According to r2SCAN, Fe<sub>7</sub>Pt<sub>2</sub>Co<sub>5</sub> [P4/mmm, No. 123] has a DOS within ~0.4 eV of E<sub>F</sub> of 0.519 states/eV per atom, a spin polarization near the Fermi level of -50.92 % and a largest atomic spin magnetic moment of 3.122 μ_B.
At the PET-OMat-S (machine-learned potential) level, Cr<sub>4</sub>Ga [I4/m, No. 87] (remark: without LO-TO splitting) shows a highest-frequency Γ mode without LO–TO splitting of 316 1/cm.
At the PBEsol level, ordered In<sub>0.8</sub>Ga<sub>0.2</sub>P [I-4, No. 82] (remark: doubtful) shows an orientationally averaged electronic relative permittivity ε<sub>r</sub>,∞ of 11.35 and a mean long-wavelength refractive index of 3.369.
According to HLE17, Zn<sub>3</sub>SeTe<sub>2</sub> [C222, No. 21] (under biaxial strain of +0.75% in the (001) plane) has an average electron effective mass of 0.09 m_0.
According to PBEsol, GaSc7N8 [R-3m] has a formation energy per atom of -1.84 eV/atom.
According to PBEsol, UCo<sub>2</sub>Ni<sub>2</sub>Sn [Imm2, No. 44] has an atomic volume of 13.6 Å^3/atom.
At the SCAN level, Cs<sub>2</sub>SnCl<sub>2</sub>At<sub>2</sub> [I4/mmm, No. 139] shows a directionally averaged hole effective mass (harmonic mean) of 0.363 m_0.
According to PBEsol, LaZrPd<sub>6</sub> [P4/mmm, No. 123] has an atomic volume of 16.7 Å^3/atom.